We ran r2SCAN + Landauer transport on the Mn-doped (11-22)[1-100] symmetric tilt grain boundary in hcp Ru (taking the place of ruthenium atoms, 4.23 solute atoms per square nanometre) (remark: this method missed its lab check on pure metals' clean boundaries; the functionals differ widely on the added resistance; what a magnetic solute adds depends strongly on the functional; may not be converged) and found that its solute-induced increase in specific grain boundary resistance is 0.189 fΩ m², its AR is 0.581 fΩ m², its mean reflection coefficient for electrons is 49.4 % and its G/A (Landauer) is 0.8501 ×10¹⁵ S/m².

We ran PBEsol on r2SCAN geometries on an extra Mg atom in organosilicate glass (SiCOH) with one methyl group to three Si (charge 0, mean over cells' lowest sites) (remark: not checked against measurements; the glass is a bond-switching model) and found that its incorporation energy with respect to bulk Mg is 0.77 eV and its solution energy relative to a free Mg atom is -0.94 eV.